At the r2SCAN shifted to the HSE06 gap level, DySm5N6 [C2/m, No. 12] shows a refractive index at long wavelengths of 3.46, an electronic permittivity of 12.0, a refractive index at 589 nm of 2.77, a birefringence at long wavelengths of 0.008, a birefringence at 589 nm of 0.005 and an onset of direct absorption at 1 per μm of 0.92 eV.